DFT results

crystal & space group & system & expt. & theory & remark & result \\
\hline
InSb$_{3}$Se$_{4}$S$_{2}$ & - & 2D sheet & - & HSE06 & doubtful & electron affinity (EA) 4.4 eV \\
orthorhombic K$_{2}$AgAs & No. 63 & Sn$_{As}$ defect, 25% Sn substitution & - & HSE06@PBE & doubtful & calculated maximum bandgap in the neighbourhood of the Fermi energy 0.633 eV \\
cubic KNaTaNbO$_{6}$ & No. 216 & - & - & PBE & - & ω$_{max}$(Γ) of the simulation cell 896.4 1/cm \\
rhombohedral YGaO$_{3}$ & No. 155 & neutral Va$_{Ga}$ defect, supercell of 40 atoms & - & HSE06 & - & calculated maximum bandgap in the neighbourhood of the Fermi energy 4.206 eV; calculated occupied-unoccupied gap 0.418 eV; total spin moment per cell 3 Bohr magnetons; maximum local spin moment 0.473 Bohr magnetons \\
ZrAl3-type Pd3Tl & I4/mmm & neutral H interstitial, 32-atom cell, Pd-rich & - & BLYP & doubtful: it includes the strain energy of another functional's geometry & E$_{form}$ 0.2 eV \\
SiC & P63/mmc & (10-10) surface, 12.4 Å film & SiC (hexagonal, P63mc): mean surface energy = 3 J/m² & r2SCAN+rVV10 & doubtful: it includes the strain energy of another functional's geometry & surface energy σ 3.7 J m-2 \\
rhombohedral Nb$_{2}$CN (10$\bar{1}$0) surface & No. 166 & 4.5 Å thick film & - & PBE & doubtful: it includes the strain energy of another functional's geometry & surface energy σ 2.7 J m-2 \\
orthorhombic SnGe$_{2}$WO$_{8}$ & No. 35 & B$_{Ge}$ defect (site 2 of 2), 1/4 substitution & - & PBEsol & - & energy of substitution -0.4 eV \\
monoclinic Ga$_{6}$P$_{3}$Sb$_{2}$As & No. 5 & - & - & PET-OMAD-S (machine-learned potential) & - & incompressibility 64 GPa \\
Sn2GeSi7 & Imm2 & neutral Ge-on-Si antisite (site 4 of 7), 30-atom cell & - & HSE06 & - & calculated maximum bandgap in the neighbourhood of the Fermi energy 0.482 eV; calculated occupied-unoccupied gap 0.482 eV \\
trigonal CdHgSTe (11$\bar{2}$0) surface & No. 156 & 6.6 Å thick film & - & r2SCAN+D3(BJ) & - & electron affinity (EA) 4.1 eV \\
rhombohedral Ga$_{2}$Al$_{2}$SbAs$_{3}$ (11$\bar{2}$0) surface & No. 160 & 10.4 Å thick film & - & r²SCAN & - & ionisation energy 5.1 eV \\
monoclinic HfVSe$_{4}$ & No. 10 & - & - & PBE+D3(BJ) & - & mean atomic volume 21 A^3/atom \\
CoAg & P-6m2 & (11-20) surface, 5.4 Å film & - & LDA & - & N(E) within ~0.2 eV of E$_{F}$ 1.392 states/eV per atom; spin polarization near the Fermi level -73.28 %; maximum local spin moment 1.823 Bohr magnetons \\
orthorhombic CuSn$_{4}$ & No. 68 & - & - & MACE-MPA-0 (machine-learned potential) & without LO-TO splitting & highest-frequency Γ mode without LO–TO splitting 136 1/cm \\
monoclinic Ga$_{3}$Al$_{5}$N$_{3}$As$_{5}$ & No. 8 & neutral N$_{As}$ defect (site 3 of 5), supercell of 32 atoms & - & PBEsol & doubtful: differences from other cells or methods may come from unequal k-meshes, smearings or other settings & calculated occupied-unoccupied gap 0.000 eV \\
orthorhombic WPtNi & No. 44 & - & - & PBE & - & N(E) within ~0.2 eV of E$_{F}$ 0.577 states/eV per atom; ⟨v$_{F}$⟩ 4.594 10⁵ m/s \\
monoclinic ZrTi$_{3}$S$_{4}$O$_{4}$ & No. 8 & - & - & SevenNet-0+D3(BJ) (machine-learned potential) & - & incompressibility 30 GPa \\
monoclinic Bi$_{2}$O$_{2}$ClBr & No. 11 & 2D sheet, thickness 1 layer & - & SevenNet-0+D3(BJ) (machine-learned potential) & - & formation energy per atom -1.3 eV/atom \\
YNi2Si2 & I4/mmm & (100) surface, 6.0 Å film & - & LDA & - & surface energy σ 2.2 J m-2 \\
AlTaO4 & I41md & (110) surface, 6.9 Å film & - & r²SCAN & - & average distance from each atom to its closest neighbor 1.869 angstrom; geometric slab thickness excluding atomic radii 6.478 angstrom; shortest interatomic distance 1.847 angstrom \\
rhombohedral CuTaO$_{3}$ (11$\bar{2}$0) surface & No. 167 & 10.3 Å thick film & - & PBEsol & - & surface energy σ 0.9 J m-2 \\
tetragonal TiNbO$_{4}$ (100) surface & No. 113 & 9.4 Å thick film & - & LDA & - & electron affinity (EA) 4.8 eV \\
TiSi & - & (100) film, about 13 Å thick, with Cu for the outermost Si & - & PBEsol & - & magnetization M 0.1 μ_B/atom \\